Compound  Space group  System  Theory  Remark  Result
α-cristobalite SiO2(101) surface with 4.9 single silanol groups per nm²  -  O atom (in C12H21O5Ti; bonded to 2 O) of the adsorbed product of the step O-Ti(C5Me5)(OMe)2* + O3 → O-Ti(OMe)2(C5Me5O3)* (earlier: Ti(C5Me5)(OMe)3 binds at O-H and loses OMe as MeOH), areal coverage of 0.61 per square nanometer  r2SCAN ΔSCF on r2SCAN+rVV10 geometries  not checked against measurements; the product may have lower forms  initial-state part of the O 1s shift (relative to O bonded to 2 O in gaseous O3) -4.72 eV
baddeleyite-type HfO2  -  Zr–O defect pair (Zr_Hf–O_i), charge -1, spin 1/2, about C1 symmetry, nucleus: Hf with 8 O at 2.06 to 2.31 Å, 2.1 Å from the atom with the most spin  hybrid DFT (HSE06)  this charge is never the stable one; the isotropic part lacks core polarization  isotropic hyperfine coupling constant of ¹⁷⁷Hf -26.6 MHz; ¹⁷⁷Hf anisotropic hyperfine parameter b (A∥ = a + 2b) -0.59 MHz
mono-Cl-terminated Ge(111), one Cl per top-layer Ge  -  etch step (*Ge)GeCl3 + *Ge-Cl → *Ge-*Ge + GeCl4(g), where the two that stay were already bonded before the step (GeCl4 leaving, with a neighbour's Cl; once the site has reacted with 2 HCl), cell area 1.25 nm²  r2SCAN+rVV10  includes the strain of a crowded layer  ZPE correction to the reaction energy toward the non-interacting products -0.04 eV
Si dangling bond (backed by three C) with added NH2 near the interface of nitrided SiO2 on the polar faces of 4H-SiC  -  nitrided SiO2/4H-SiC interface 1 (Si face, (0001)), 0.7 Å into the 4H-SiC  TASK  one site in one model; shallow levels aren't counted; a lower structure may be missing; its depth differs with its charge  energetically favoured defect charge q throughout the energy gap of 4H-SiC 0.00 e
O vacancy that has trapped two H in amorphous Ga–Zn oxide of composition Ga:Zn = 1:5  -  -  HSE06 (relaxed in HSE06)  a learned potential made the glass; not checked against measurements  standard deviation over sites of the lowest single-jump migration barrier (two metal–H to one metal–H plus OH, charge 0) 0.49 eV; standard deviation across sites of the lowest single-step barrier for H2 formation from two metal-bound H atoms in charge state 0 0.33 eV
wurtzite AlN  P63mc  B on Al's site next to Hf on Al's site, charge 0, spin 1/2, about C1 symmetry, nucleus: Al with 4 N at 1.85 to 1.90 Å, 3.26 Å from the atom with the most spin  r2SCAN on HSE06 geometries  the isotropic part lacks core polarization  isotropic component of the aluminum-27 hyperfine interaction 49.9 MHz; axial part b of the aluminum-27 hyperfine interaction (A∥ = A_iso + 2b) 2.39 MHz
hydroxylated wurtzite ZnO(0001) surface with a bridging OH density of 5.6 nm⁻²  -  reaction O-SnMe3* + H2O → O-SnMe2(OH)* + CH4 (co-reactant's ligand exchange; following O-H* + SnMe4 → O-SnMe3* + CH4; the grafted Sn is bonded to one O of the surface), surface supercell of 1.08 nm²  ωB97M-V//r2SCAN+rVV10  not checked against measurements; the polar slab has an unscreened field  E_ads before reaction (negative = bound) -1.09 eV; reaction energy after desorption of the gaseous product, relative to the separated reactants -0.98 eV; reaction energy from separated reactants to separated products, best site found -1.10 eV; energy change from separated reactants to products still adsorbed on the surface -1.13 eV; energy of desorption of the gaseous product 0.15 eV
HfS2 (P-3m1) with As on 1.04% of the S sites (3.1×10²⁰ cm⁻³)  -  bulk layered crystal, periodic array of neutral dopants, at the undoped r2SCAN+rVV10 lattice, no spin-orbit coupling  r2SCAN on r2SCAN+rVV10 geometries  not checked against measurements; the valence band edge is ill-defined  doping-induced energy shift of the lowest VBM sublevel, minority spin -0.087 eV; spectral weight of the lowest-lying minority-spin level derived from the valence-band edge 47 %; doping-induced valence-band-edge shift ΔEv for the second-lowest split component (minority spin) 0.038 eV; spectral weight of the second-lowest VBM-derived level (minority spin) 31 %; doping-induced shift of the third-lowest level in the VB-edge splitting, minority-spin channel 0.653 eV; spectral weight of the 3rd-lowest sublevel of the split valence band maximum, minority-spin channel 14 %
anatase TiO2  I41/amd  interstitial Fe, in the lowest form on its migration path  DFT (PBEsol)  not checked against measurements  relaxation volume for q = +3, EF at the VBM 11.6 Å3; relaxation volume in charge state +3 with the Fermi level at the conduction band minimum 8.0 Å3
VN  P-6m2, no. 187  Nb diffusion by exchange with a vacancy, substituting for V, as a complex with a vacant V site  RPBE on r2SCAN geometries  the same calculation in r2SCAN missed its lab check  activation energy for diffusion with a frozen-in vacancy concentration 2.28 eV
H interstitial near the amorphous Y2O3/amorphous SiO2 interface  -  3.9 Å from interface 1 in a-SiO2, bonded to 1 O for q = +1 and to 1 Si for q = -1  hybrid DFT (HSE06)  one site in one model; its depth differs with its charge; this method missed its lab check  defect level (+1/-1) above EV of a-Y2O3 3.04 eV; conduction band minimum of amorphous Y2O3 minus the (+1/-1) charge transition level 2.12 eV; defect level (+1/-1) above EV of a-SiO2 4.46 eV; conduction band minimum of amorphous SiO2 minus the (+1/-1) charge transition level 3.01 eV
additional O atom in a-WSi2  -  one amorphous cell, bottleneck saddle of the minimum-barrier percolation path, Si 1.71 Å, Si 1.97 Å, W 2.24 Å nearby, zero-point energy excluded  RPBE on rescaled r2SCAN geometries  not checked against measurements; the glass itself settled at a site, which makes this unsure; the glass itself settled at a saddle, which makes this unsure; for H in metallic glasses such barriers are mostly above the measured ones; a learned potential made the glass  activation energy for diffusion 2.03 eV